DFT results

Calculations on Ti2RhPtGa2 (space group P-6m2, No. 187) ((0001)-plane biaxial strain: +2.4%) with sX-LDA yield a N(E) within ~0.2 eV of E_F of 0.283 states/eV per atom.
With r²SCAN, we obtain for Gd3ScN (space group Pm-3m, No. 221) a N(E) within ~0.2 eV of E_F of 0.759 states/eV per atom, a near-E_F spin polarization of 43.82 %, a G_Hill of 41.75 GPa, a VRH-averaged elastic modulus E of 104.6 GPa, a single-crystal elastic constant C11 of 112.5 GPa and a single-crystal elastic constant C12 of 49.26 GPa.
With GGA-PBEsol, we obtain for MgLaZn (space group P-62m) a N(E) within ~0.2 eV of E_F of 0.914 states/eV per atom.
With AM05, we obtain for MgScInGa (space group Pmmm) a N(E) within ~0.2 eV of E_F of 0.318 states/eV per atom and an avg. Fermi velocity v_F of 7.487 10⁵ m/s.